Simulation summary

Calculations on the (210) surface plane of Ta4FeSi in P4/mcc, tetragonal with r2SCAN yield a surface energy γ of 2.98 J/m2.